Calculations on Ga-doped polar orthorhombic ZrO2 (Pca2₁) with Ga on 6.25% of cation sites and charge-compensating vacancies on 1.56% of O sites (lattice-matched to the polar phase's (001) plane under +1% biaxial strain, own minimum-energy orientation, cation disorder from a single Zr30Ga2O63 SQS) with DFT (LDA) (remark: not checked against measurements) yield a shortest axis of the pseudocubic unit cell of 4.977 angstrom, an intermediate pseudocubic lattice parameter of 5.057 angstrom and a longest edge of the pseudocubic cell of 5.249 angstrom.
Calculations on the band of the antisymmetric N-H stretch of weakly hydrogen-bonded NH2 bonded to Si (one mode per cell) at the reacting site after the step Ru(chd)(CO)3 → Ru(chd)(CO)2* + CO (chd = 1,3-cyclohexadiene) on β-Si3N4(0001) with 6.0 NH2 and 6.0 NH per nm² (1.5 nm² cell) with rev-vdW-DF2 (remark: not checked against measurements; the product may have lower forms) yield an infrared intensity per cell for polarization perpendicular to the surface of 14 km/mol.
With DFT-r2SCAN, we obtain for ZrN (Fm-3m) (under a constant hydrostatic pressure of 4 GPa, in tension along [100], other stresses relaxed, stress and strain counted from the hydrostatic state) (remark: past the first instability in r2SCAN) a strain enthalpy at 10% tensile strain of 138.4 meV per atom, a strain enthalpy at 12.5% tensile strain of 197.1 meV per atom, a strain enthalpy at 15% tensile strain of 255.8 meV per atom and a strain enthalpy at 17.5% tensile strain of 313.0 meV per atom.
Calculations on the aqueous conversion of [Pb(C2H7NO)2(H2O)2]²⁺ (pentagonal pyramidal, singlet, ligand bound by 2 alcohol OH and 2 amine N, protonated at coordinated alcohol O ×2) to [Pb(C2H7NO)2]²⁺ (seesaw, singlet, ligand bound by 2 alcohol OH and 2 amine N, protonated at coordinated alcohol O ×2) (balanced by liquid water; ligand, in any protonation state: ethanolamine) with ωB97M-V/SMD//B3LYP-D4 with 12 explicit outer waters and a learned potential's vibrations (remark: not checked against measurements; unsure by about 10 kJ/mol) yield a Gibbs energy change under standard-state conditions at 25 °C of 19.0 kJ mol⁻¹.